DFT results

Task: estimate the r2SCAN+rVV10 result for a neutral As atom on N's site in H-covered AlN(0001)-2×2 with N adatoms (in-plane supercell area of 1.00 nm²).
Answer: mean length of the As atom's bonds to the host (in the sixth atomic layer) 2.38 Å